According to DFT (r2SCAN), monoclinic LiInMo2O8 (lithium indium molybdate) (P21/c, no. 14) has a field gradient Vzz (Li) of 0.085 ×10²¹ V/m², a field gradient's asymmetry (Li) of 0.52, a quadrupole coupling size (Li) of 0.082 MHz, a highest NQR line (Li) of 0.043 MHz, a field gradient Vzz (In) of 2.73 ×10²¹ V/m² and a field gradient's asymmetry (In) of 0.95.
At the DFT (r2SCAN) level, orthorhombic SrCa2RhO5 (Immm, no. 71) shows a field gradient Vzz (Sr) of 4.36 ×10²¹ V/m², a field gradient's asymmetry (Sr) of 0.77, a quadrupole coupling size (Sr) of 32.1 MHz, a highest NQR line (Sr) of 5.09 MHz, a field gradient Vzz (Ca) of 1.80 ×10²¹ V/m² and a field gradient's asymmetry (Ca) of 0.93.